Ba3GaPO7 in P63mc, hexagonal
functional: r2SCAN
hole mass (harmonic mean over directions): 1.514 m_e

Ba2H3NO6 in P-62m, +2% uniaxial strain along [0001]
functional: r2SCAN
hole mass (harmonic mean over directions): 1.459 m_e
energy relative to the unstrained cell: 0.987 meV/atom
uniaxial stress, positive in tension: 1.533 GPa

Au2MgSiS4 in I-42m, tetragonal, at a pressure of 4 GPa
functional: PBEsol
hole mass (harmonic mean over directions): 0.323 m_e

GaAlN2 in P3m1, trigonal
functional: PBE
hole mass (harmonic mean over directions): 0.640 m_e

InAlO3 in C2/m, monoclinic
functional: optB88-vdW
remark: doubtful
hole mass (harmonic mean over directions): 0.899 m_e

CdZn2SeTe2 in Cm, monoclinic
functional: r2SCAN
hole mass (harmonic mean over directions): 0.243 m_e

SnGeO4 in P2/c, monoclinic, +2% biaxial strain parallel to (001), zero out-of-plane strain
functional: WC
remark: doubtful
hole mass (harmonic mean over directions): 3.640 m_e

Mg4Hf2SiGeN8 in P1
functional: GLLB-SC
remark: doubtful
hole mass (harmonic mean over directions): 3.125 m_e

Rb5AgTe3 in P-62m, hexagonal, at a pressure of 1 GPa
functional: GLLB-SC
remark: doubtful
hole mass (harmonic mean over directions): 3.001 m_e

Janus SnSSe, biaxial ε∥ = +1.5%, (0001) plane
functional: LDA (VWN)
remark: doubtful
hole mass (harmonic mean over directions): 0.570 m_e

H2TaNbO6 in R-3, rhombohedral
functional: PBE
hole mass (harmonic mean over directions): 0.777 m_e

quartz-type GaAsO4
functional: PBEsol
remark: doubtful
hole mass (harmonic mean over directions): 5.856 m_e

WMoS3Te in P3m1, trigonal, strained +2.25% in shear between [1-100] and [0001]
functional: PBE+D3(BJ)
hole mass (harmonic mean over directions): 0.844 m_e
energy relative to the unstrained cell: 0.691 meV/atom
shear stress: 0.530 GPa

Al2ZrO5 in Cmcm, orthorhombic, strained +1.12% in shear between [100] and [001]
functional: PBEsol
hole mass (harmonic mean over directions): 1.133 m_e
energy relative to the unstrained cell: 0.454 meV/atom
shear stress: 1.163 GPa

Ba2ZrGeO6 in Amm2, orthorhombic
functional: optB86b-vdW
hole mass (harmonic mean over directions): 1.489 m_e

SnSi7C8 in R3m, rhombohedral
functional: revTPSS
hole mass (harmonic mean over directions): 0.595 m_e